Calculations on RbZnScBr6 [P312, trigonal] with HSE06 hybrid DFT yield a bulk modulus of 15 GPa.
With rVV10, we obtain for PtI2Br2 [P2/m, monoclinic] a bulk modulus of 28 GPa.
With SevenNet-0 (machine-learned potential), we obtain for Y2ZnGeO6 [R-3, rhombohedral] a bulk modulus of 137 GPa.
With r2SCAN meta-GGA, we obtain for LaGaAl [P63/mmc, hexagonal] a bulk modulus of 69 GPa.